[BLYP] (010) monoclinic Au-Cu-Zn compound Au4Cu5Zn surface (C2/m, no. 12), thickness t = 5.8 Å (remark: doubtful: it includes the strain energy of another functional's geometry): surface formation energy = 0.9 J/m2
[r²SCAN] MnSr2Ge2O7 melilite: lattice parameter a = 8.281 Å, lattice parameter c = 5.317 Å [expt.: a = 8.24, c = 5.34 Å (melilite type, ceramic)]
[r²SCAN] chalcopyrite SnZnP2 (I-42d, no. 122), Mg_Zn center, 1 of 8 replaced: lattice parameter a = 5.677 Å, lattice parameter c = 11.35 Å, average bond length at the dopant site (4 nearest neighbors) = 2.496 Å, volume change per atom = 1.276 %
[GGA-PBEsol] cubic TiZrSrBaO6 (F-43m, no. 216): cell volume per atom = 13 Å³/atom
[HSE06] Na4CoO4 (P-1), N substituting for O (site 4 of 4), 1 in 16 (remark: not the ground state): computed E_gap (HOMO-LUMO) = 2.387 eV, max. atomic spin moment m_s = 3.192 μB
[GGA-PBEsol] monoclinic W3Si5C8 (Pm, no. 6), P_C center (site 7 of 8), 1 of 16 replaced: density of states within about 0.4 eV of the Fermi energy = 0.357 states/eV per atom
[HSE06] (110) tetragonal yttrium scandium sulfide Y4ScS4 surface (I4/m, no. 87), thickness t = 11.9 Å (remark: doubtful: it includes the strain energy of another functional's geometry): surface formation energy = 1.0 J/m2
[r²SCAN] ScGeTe, (100) film, about 10 Å thick (on the ordered crystal's own axes), with S for the outermost Te (remark: doubtful: this method may have relaxed the cell to another structure than the given one): density of states within about 0.2 eV of the Fermi energy = 0.382 states/eV per atom
[r²SCAN] Nb5VCr2 (C2): cell volume per atom = 16 Å³/atom
[GGA-PBEsol] orthorhombic ytterbium nickel carbide YbNiC2 (Amm2, no. 38) (remark: doubtful): density of states within about 0.2 eV of the Fermi energy = 2.635 states/eV per atom
[r²SCAN] PdGaAl (I4mm), (100) surface, 6.7 Å film: density of states within about 0.2 eV of the Fermi energy = 0.393 states/eV per atom
[PET-OMat-S (machine-learned potential)] Ru4IrRh3Co6 (Pm): isotropic aggregate V_S = 3.296 km/s, Debye temperature (elastic) = 464.4 K
[GGA-PBEsol] tetragonal yttrium scandium indium nitride YScInN3 (P4/nmm, no. 129): lowest Γ-point phonon frequency excluding acoustic modes (imaginary reported as negative) = 78.56 cm⁻¹
[r²SCAN] (10-10) rhombohedral Sc-Rh-Zn-Sn compound Sc2Rh4ZnSn surface (R-3m, no. 166), thickness t = 3.8 Å: surface formation energy = 1.9 J/m2
[BEEF-vdW] tetragonal barium silver gallium germanide BaAgGaGe2 (I-4m2, no. 119), Pb_Ga center, 1 of 5 replaced: substitution energy E_sub = 0.6 eV
[optB88-vdW] braggite Pt3PdS4, neutral V_Pt center (site 1 of 2), 32-atom cell, chemical potentials of the pure elements: formation energy E_f = 1.8 eV
[HSE06] tin arsenide SnAs, ultrathin sheet: computed largest gap near E_F = 1.843 eV, computed E_gap (HOMO-LUMO) = 1.843 eV
[GGA-PBEsol] monoclinic lithium aluminum gallium oxide Li3AlGa2O6 (C2/m, no. 12), Ni_Li center (site 2 of 2), 1 of 12 replaced: total magnetization of the cell = 1.002 μB, max. atomic spin moment m_s = 0.898 μB
[AM05] hexagonal lithium strontium phosphide LiSrP (P63/mmc, no. 194) (remark: doubtful: it includes the strain energy of another functional's geometry): E_form = -1.0 eV per atom
[HSE06] Co2Pt3 (Fmmm): magnetic moment = 1.1 μ_B/atom
[MS2] monoclinic Rb4TeSSe4 (Cm, no. 8) (remark: doubtful: it includes the strain energy of another functional's geometry): E_form = -0.9 eV per atom
[HSE12s] (101) tetragonal yttrium palladium arsenide YPdAs2 surface (P4/nmm, no. 129), thickness t = 11.1 Å: WF = 4.7 eV
[SOGGA] monoclinic hafnium zirconium titanium selenide Hf2ZrTiSe8 (P2, no. 3), ultrathin sheet, 1-layer slab (remark: doubtful: it includes the strain energy of another functional's geometry): E_form = -1.2 eV per atom
[GGA-PBEsol] HfNb2Zr3GeSi2 (Amm2): computed band gap = 0.0 eV